Calculated properties

Formula & Symmetry & Theory & Remark & E$_{form}$ [eV/atom] \\
\hline
Sr$_2$TiGeO$_6$ & Fm$\bar{3}$m & DFT-HSE06 & - & -2.80 \\
YPt$_2$Zn & P4/mmm & DFT-PBEsol & - & -0.79 \\
InAl5As4Bi2 & P3m1 & DFT-HSE06 & doubtful: it includes the strain energy of another functional's geometry & -0.32 \\
In$_3$GaAs$_3$Sb & R3m & r2SCAN+SOC & - & -0.35 \\
ZrAgGa$_5$ & P4/mmm & DFT (LDA) & - & -0.22 \\
Ti$_4$AuAg & Cmmm & DFT (LDA) & - & -0.24 \\
LaIrAsO & P4/nmm & vdW-DF-C09 & doubtful: it includes the strain energy of another functional's geometry & -1.92 \\
LaPt$_5$Al$_2$ & I4/mmm & PET-OMat-S (machine-learned potential) & - & -0.99 \\
In$_4$AlAs$_4$Sb & R3m & DFT-HSE06 & doubtful: it includes the strain energy of another functional's geometry & -0.34 \\
Ti3VCr2N6 & C2/m & DFT-r2SCAN & - & -1.43 \\
CaAuCu & Imm2 & DFT-PBEsol & - & -0.45 \\
In$_5$Ga$_2$As$_3$Bi$_4$ & R3m & vdW-DF3-opt2 & doubtful: it includes the strain energy of another functional's geometry & -0.01 \\